{"compound": "SrMg2In", "space_group": "P4/nmm", "method": "DFT (r2SCAN)", "In quadrupolar coupling constant CQ (absolute value) [MHz]": 60.5, "highest nuclear quadrupole resonance frequency of indium [MHz]": 10.1}
{"compound": "Ba2Pt4CuIn3", "space_group": "P-4m2", "method": "DFT (r2SCAN)", "imaginary part of the dielectric constant due to interband transitions at 3 eV": 8.6, "imaginary part of the dielectric constant due to interband transitions at 5 eV": 4.6}
{"compound": "Sc2CuAg", "space_group": "Fm-3m", "method": "DFT (r2SCAN)", "volume per atom [Å³ per atom]": 18.5}
{"compound": "C7H12ClCuN5O6", "space_group": "P-1", "method": "r²SCAN+rVV10", "O–H nearest-neighbor distance [Å]": 0.97, "N–H nearest-neighbor distance [Å]": 1.01, "C–H nearest-neighbor distance [Å]": 1.08, "C–O nearest-neighbor distance [Å]": 1.23, "O–N nearest-neighbor distance [Å]": 1.24, "C–N nearest-neighbor distance [Å]": 1.32}